Calculated properties

In2AlP2Sb in I-4m2, No. 119 by PW91 → bulk modulus 56 GPa
NbW3S8 in Imm2, No. 44, ε_biax = -2% in the (010) plane by GFN1-xTB (tight binding) → density of states within about 0.4 eV of the Fermi level 0.360 states/eV per atom, energy relative to the unstrained cell 9.075 meV/atom, mean in-plane stress, positive in tension -4.563 GPa
Ga3AsSb2 in P3m1, No. 156, +1.2% [1-100] uniaxial strain by PET-MAD-S 1.6 (machine-learned potential) → volume 27.0 Å³ per atom
Na5Cl4Br in R-3m by BLYP (remark: doubtful: it includes the strain energy of another functional's geometry) → formation energy -1.87 eV per atom